formula & space group & system & method & result \\
\hline
MoSeO₅ & No. 8 & - & DFT-r2SCAN & formation energy -1.43 eV per atom \\
Zn₂NiTi & No. 225 & - & DFT-r2SCAN & mismatch between the filled Ni d states and palladium's 0.99 eV \\
KCd4Tl & Cmcm & no spin & DFT-r2SCAN & volume 28.8 Å³ per atom \\
RhCsF₄ & No. 127 & - & r2SCAN+rVV10 & formation energy -2.30 eV per atom \\
Ga & Cmce & - & DFT-r2SCAN & formation energy 0.00 eV per atom \\
grumiplucite (Bi2HgS4) & C2/m & - & r2SCAN+rVV10 & net magnetic moment 0.00 μB per atom \\
NiCdTe & No. 216 & - & DFT-r2SCAN & formation energy -0.13 eV per atom \\
MgCaRb₂H₆ & No. 225 & - & DFT-r2SCAN & volume 15.8 Å³ per atom \\
Ba2TiO3(TeO3) & R3 & - & DFT-r2SCAN & theoretical band gap 2.71 eV \\
BeMnSiO4 & I-4 & double counting: following, kelvin: 600 & PBEsol+DMFT at 600 K, paramagnetic & paramagnet's largest lasting local moment along one axis by DMFT 4.9 μB; largest instantaneous local moment along one axis by DMFT 4.88 μB \\
NbPS & No. 71 & - & DFT-r2SCAN & shear modulus 84 GPa; Young's modulus 213 GPa \\
TeO3 & R-3c & - & r2SCAN+U & net magnetic moment 0.00 μB per atom \\